Task: estimate the r2SCAN result for FeBeB [Pnma].
Answer: volume 7.5 Å³/atom

Q: What does PBE give for La2InCrO6 [P21/c]?
A: The largest atomic moment is 2.36 μB, the magnetisation is 0.26 T and the lead of parallel spins over the best other order is 1 meV per magnetic atom.